{"formula": "bare Rh(111)", "case": "O atom (in CO; bonded to C) of the adsorbed product of the step Ni(CO)4 → Ni(CO)3* + CO*, coverage 1.01 per nm²", "xc": "r2SCAN ΔSCF on r2SCAN+rVV10 geometries", "remark": "not checked against measurements; the product may have lower forms", "O 1s BE shift (after adding the work function of the surface without adsorbates, reference: O attached to C in Ni(CO)4 vapor) [eV]": -4.84, "O 1s BE shift, initial-state part (adsorbate-free surface WF added, reference: O bonded to C in gas-phase Ni(CO)4) [eV]": -1.36, "O 1s BE shift due to final-state effects, referenced to O bound to C in Ni(CO)4 vapor (WF of the adsorbate-free surface added to the BE) [eV]": -3.48}
{"formula": "Si(110) surface with all other sites capped by H", "case": "band of the Ge-H stretch of GeH bonded to Ge and two Si (one mode per cell) at the reacting site after the step AsH3(g) → AsH2* + H* (at two bonded surface atoms (bare Ge and bare Ge)), 1.3 nm² per periodic cell", "xc": "r2SCAN+rVV10", "remark": "the product may have lower forms", "harmonic normal-mode frequency [1/cm]": 2060, "ν_anh (Morse estimate) [1/cm]": 1980, "harmonic frequency of the deuterated isotopologue (D replacing H) [1/cm]": 1467}
{"formula": "CdTe", "sg": "F-43m", "case": "sheared along [001] on (110), cell otherwise free to relax", "xc": "DFT-PBEsol", "remark": "the same calculation in r2SCAN missed its lab check", "ideal shear strength τ_max (first peak of true stress vs. strain) [GPa]": 4.73}
{"formula": "reorganized form of the bare monoclinic ZrO2 (001) facet after HBr adsorption to a coverage of 5.6 nm⁻²", "case": "removal of one surface atom as H2O(g), 1.07 nm² slab cell", "xc": "rev-vdW-DF2//r2SCAN+rVV10", "remark": "not checked against measurements; a rebuilt layer, which a real surface needn't reach; an upper bound", "removal energy at the easiest site found, with any ligands taken from the surface [eV]": 1.22}
{"formula": "the reaction AlH3(N(CH3)3)* → AlH2(N(CH3)3)* + H* on Ir(111) precovered with 3.1 acac per nm²", "case": "1.61 nm² cell, acac: acetylacetonate", "xc": "harmonic transition-state theory on optB88-vdW//rev-vdW-DF2", "remark": "the same calculation in rev-vdW-DF2 missed its lab check on clean surfaces' barriers; a bond is so stretched that an adsorbate may be little more than its pieces; the layer rearranges into a higher form than its reference, and a lower one may exist; an adsorbed state may be short-lived; it may split as it lands; the layer has a lower arrangement that the search missed; the search may have missed a lower arrangement of the layer; may be too fast, as any rise to the separated fragments isn't counted", "log10 of the rate constant of the forward reaction in s⁻¹ at 200 °C": 10.7, "log10 of the rate constant of the forward reaction in s⁻¹ at 300 °C": 11.2, "log10 of the rate constant of the forward reaction in s⁻¹ at 400 °C": 11.5}
{"formula": "4H-SiC", "case": "(Si_C + Si_C) complex, ground-state configuration in each charge state", "xc": "DD-r2SCAN", "remark": "not checked against measurements", "lowest diagonal component of the elastic dipole tensor in its principal axes, for charge state +1 and a Fermi level at the valence band edge (positive if it swells the crystal) [eV]": 29.0, "intermediate principal double-force moment of the defect (elastic dipole, positive = expansive), charge +1, Fermi level at the top of the valence band [eV]": 47.9, "maximum eigenvalue of the elastic dipole tensor Pij for q = +1 and EF = E_VBM (positive = expansive) [eV]": 50.4}
{"formula": "a-In-Ga-O (cation ratio In:Ga = 1:1)", "case": "O atom (bonded to 3 Ga at 1.82 to 2.10 Å), quenched structure 6, no defects", "xc": "r2SCAN with semicore states", "remark": "such values missed their lab check; a learned potential made the glass", "¹⁷O quadrupolar coupling constant C_Q [MHz]": 5.18}
{"formula": "bare, unpassivated (001) surface of the monoclinic polymorph of HfO2", "case": "surface Hf atom (bonded to 5 O and H, and to 2 C of the adsorbate; 0.8 Å below the adsorbate-free surface's top heavy atom) beside intact adsorbed ZnEt2, surface coverage 0.95 nm⁻²", "xc": "PBEsol ΔSCF on r2SCAN+rVV10 geometries", "remark": "its lab check passed, but had no case like this; the surface is metastable, as it has a lower form; its calibration, in a metal, may not carry over; less sure for a transition metal in a compound", "BE(Hf 4f7/2) relative to E_vac of the surface prior to adsorption (single-line experimental calibration) [eV]": 21.86}
{"formula": "(1-102)-oriented α-Al2O3 with a hydroxylated surface (4.1 terminal and 4.1 bridging OH sites/nm²)", "case": "band of the O-H stretch of hydrogen-bonded OH bonded to three Al (the 2nd highest in wavenumber of 3 such; one mode per cell) at the reacting site after the step O-H* + SiMe3(NMe2) → O-SiMe3* + HNMe2, 1.2 nm² per periodic cell", "xc": "rev-vdW-DF2", "remark": "not checked against measurements; the product may have lower forms", "infrared intensity per cell for polarization perpendicular to the surface [km/mol]": 75}
{"formula": "excess boron atom in a-Ti37Al27C36", "case": "average over simulation cells, zero-point energy not included", "xc": "DFT (r2SCAN)", "remark": "not checked against measurements; a most stable site has a host atom moved to another place, and a lower one may have been missed; for H in metallic glasses such barriers are mostly above the measured ones; a learned potential made the glass", "diffusion barrier [eV]": 2.44}
{"formula": "amorphous-phase CaMgSi2O6", "case": "reaction Ca-O + HF → Ca-F + H-O of one molecule with one Ca-O bond, typical site, 2.36 Å Ca–O bond between the attacked Ca (bonded to 6 O) and the leaving O (bonded to 1 Si, 1 Mg and 1 Ca, at 104° and 129° to the bond)", "xc": "r2SCAN+rVV10", "remark": "a learned potential made the glass; other bonds change too; rough, as the saddle's unstable mode wasn't resolved; the attacked bond doesn't fully break", "ZPE correction to the barrier measured from the separated reactants (free gas and empty glass) [eV]": 0.09}
{"formula": "tetragonal (P42/nmc) Hf0.5Zr0.5O2 with Sc on 6.25% of the cation sites and Cl on 3.12% of the anion sites", "case": "stress-free, one quasi-random Hf15Zr15Sc2O62Cl2 cell", "xc": "DFT (LDA)", "remark": "not checked against measurements; the tetragonal cell is distorted, and is tetragonal only on average", "⟨ε∞⟩": 5.35}
{"formula": "the reaction TaHCp2* → TaH(Cp)* + (Cp)* on N-terminated ε-TaN(10-11)", "xc": "harmonic transition-state theory on rev-vdW-DF2", "remark": "this method missed its lab check on barriers", "log10 of the site-normalized backward rate constant in s⁻¹ at unit coverages, 300 °C": 2.4}
{"formula": "cassiterite (SnO2)", "case": "(In_Sn + In_Sn) complex, charge +1, spin 3/2, about C1 symmetry, nucleus: O with 2 Sn at 2.16 to 2.18 Å and 1 In at 2.30 Å, 3.37 Å from the atom with the most spin", "xc": "hybrid DFT (HSE06)", "remark": "a lower, rearranged state exists; a state with opposed spins is lower; the ground state is unsure", "isotropic hyperfine parameter a for ¹⁷O [MHz]": -17.1, "A_dip(¹⁷O) (A∥ = A_iso + 2A_dip) [MHz]": -43.9, "¹⁷O quadrupole coupling constant [MHz]": -13.7, "asymmetry parameter of the electric-field-gradient (EFG) tensor": 0.25, "spin-up minus spin-down electron count in the atom's Voronoi cell [electrons]": 0.902, "atomic s spin population ρs (PAW sphere) [electrons]": 0.013}
{"formula": "amorphous In-Ga-Zn-O (In:Ga:Zn = 10:1:1)", "case": "H atom (of a hydroxyl; nearest O at 0.977 and 1.91 Å; its O has In at 2.23 Å (which has 6 O), In at 2.26 Å (6 O), In at 2.48 Å (6 O)) at interstitial H (charge -1; as a hydroxyl; nearest metals In at 2.4 Å, In at 2.7 Å, In at 2.8 Å, Ga at 2.9 Å and In at 3.4 Å)", "xc": "DFT (r2SCAN)", "remark": "such values missed their lab check, which had only other elements; a learned potential made the glass; the structure isn't a minimum in HSE06; it may ionize in a larger cell; metals trap two of the electrons, and in HSE06 such forms are almost never as stable as charge +1; includes a lasting rearrangement of the glass", "NQCC C_Q for ²H [MHz]": 0.261, "EFG tensor asymmetry": 0.03}
{"formula": "substitutional Ni impurity at a lattice site 1.4 Å beneath the (100) surface of Mo", "xc": "RPBE on rescaled rev-vdW-DF2 geometries", "remark": "the same calculation in rev-vdW-DF2 missed its lab check on pure metals", "ΔE_subst with ferromagnetic Ni(s) as source and Mo(s) as sink [eV]": 0.57}